At the r2SCAN + SOC level, SrZnPF in P4/nmm (remark: The undoped crystal's own electrons and holes change the coefficient by 10 μV/K or more up to 10¹⁸ per cm³ at 900 K, and the second set's often at heavier doping and lower temperature too. Those values hang on the gap, and on giving electrons and holes the same relaxation time. r2SCAN usually makes a gap too narrow. HSE06 gives these bands a gap of 1.69 eV) shows a thermoelectric power of the undoped crystal at 600 K with density-of-states scattering of -943 uV/K and a thermoelectric power of the undoped crystal at 900 K with density-of-states scattering of -628 uV/K.
At the r2SCAN + SOC level, Cu2SiS3 in Cmc21 shows a thermoelectric power of the undoped crystal at 900 K with density-of-states scattering of -174 uV/K.
At the HSE06 + SOC level, Ge2Sb2Se5 in P-3m1 shows a thermoelectric power of the undoped crystal at 300 K with density-of-states scattering of 30 uV/K, a thermoelectric power of the undoped crystal at 600 K with density-of-states scattering of 13 uV/K and a thermoelectric power of the undoped crystal at 900 K with density-of-states scattering of 15 uV/K.
According to HSE06 + SOC, P2TeSe6 in R3 has a thermoelectric power of the undoped crystal at 900 K with density-of-states scattering of 335 uV/K.
At the r2SCAN + SOC level, Cu2ZnGeTe4 in I-42m (remark: The undoped crystal's own electrons and holes change the coefficient by 10 μV/K or more up to 10²⁰ per cm³ at 300 K, up to 10²⁰ at 600 K and up to 10²⁰ at 900 K, and the second set's often at heavier doping and lower temperature too. Those values, of which some even have their sign reversed, hang on the overlap, and on giving electrons and holes the same relaxation time. r2SCAN can close a real gap. HSE06 gives these bands a gap of 0.22 eV) shows a thermoelectric power of the undoped crystal at 300 K with density-of-states scattering of -23 uV/K, a thermoelectric power of the undoped crystal at 600 K with density-of-states scattering of -32 uV/K and a thermoelectric power of the undoped crystal at 900 K with density-of-states scattering of -25 uV/K.
According to r2SCAN + SOC, grumiplucite (Bi2HgS4) in C2/m (remark: The undoped crystal's own electrons and holes change the coefficient by 10 μV/K or more up to 10¹⁸ per cm³ at 900 K, and the second set's often at heavier doping and lower temperature too. Those values hang on the gap, and on giving electrons and holes the same relaxation time. r2SCAN usually makes a gap too narrow. HSE06 gives these bands a gap of 1.35 eV) has a thermoelectric power of the undoped crystal at 600 K with density-of-states scattering of -708 uV/K and a thermoelectric power of the undoped crystal at 900 K with density-of-states scattering of -510 uV/K.
According to r2SCAN + SOC, Cu2ZnSnTe3Se in Cm (remark: The undoped crystal's own electrons and holes change the coefficient by 10 μV/K or more up to 10²⁰ per cm³ at 300 K, up to 10²⁰ at 600 K and up to 10²⁰ at 900 K, and the second set's often at heavier doping and lower temperature too. Those values, of which some even have their sign reversed, hang on the overlap, and on giving electrons and holes the same relaxation time. r2SCAN can close a real gap. HSE06 gives these bands a gap of 0.27 eV) has a thermoelectric power of the undoped crystal at 300 K with density-of-states scattering of -64 uV/K, a thermoelectric power of the undoped crystal at 600 K with density-of-states scattering of -58 uV/K and a thermoelectric power of the undoped crystal at 900 K with density-of-states scattering of -49 uV/K.
According to HSE06 + SOC, intermetallic SrPt3Al2 in P6/mmm has a thermoelectric power of the undoped crystal at 300 K with density-of-states scattering of 2 uV/K, a thermoelectric power of the undoped crystal at 600 K with density-of-states scattering of 4 uV/K and a thermoelectric power of the undoped crystal at 900 K with density-of-states scattering of 0 uV/K.